formula  case  theory  remark  shortest edge of the pseudocubic cell [Å]  middle edge of the pseudocubic cell [Å]  longest edge of the pseudocubic cell [Å]
barium-doped ZrO2, monoclinic P21/c polymorph, 3.12% cation-site substitution, 1.56% of O sites vacant as compensation  stress-free, one quasi-random Zr31BaO63 cell  r2SCAN+rVV10  not checked against measurements  5.125  5.260  5.293